Simulation summary

optB86b-vdW predicts that a bilayer of PtSSe (S-Pt-Se from the bottom) on H-MoTe2 midway between AbA BcA and AbA CaB stacking (sites lettered from the bottom, anions in capitals, strained to a common lattice) (remark: not checked against measurements) has an electrostatic potential step (vacuum above minus below) of 323.9 mV.